Computed values

gaseous SiCl2(NH2)2, name: diaminodichlorosilane
functional: B2GP-PLYP-D3(BJ)//ωB97X-D3(BJ)
remark: not checked against measurements; the ion is at best metastable
adiabatic electron affinity: -0.19 eV
anion vertical detachment energy: 2.10 eV

gaseous ZrCl(NH2)3, name: triamidochlorozirconium
functional: B2GP-PLYP-D3(BJ)//ωB97X-D3(BJ)
remark: not checked against measurements; the ion is at best metastable; a dipole-bound anion wouldn't show in this basis
adiabatic electron affinity: -0.15 eV